Computed values

[PBEsol ΔSCF on r²SCAN+rVV10 geometries] bare Ge(100) in the p(2×2) buckled-dimer reconstruction, surface Ge atom (bonded to H and 3 Ge; 0.4 Å below the adsorbate-free surface's top heavy atom) beside reacted GeH4 (split into GeH3 (on Ge) and H (on Ge)), areal coverage of 0.78 per square nanometer (remark: its lab check passed, but had no case like this; a 3p hole stands in for the 3d one; other products may be lower): Ge 3d5/2 core-electron binding energy (CEBE) from the adsorbate-free substrate's vacuum level on a scale anchored to one measured line = 33.49 eV, Ge 3d5/2 chemical shift referenced to the substrate's own Ge 3d5/2 line = -0.34 eV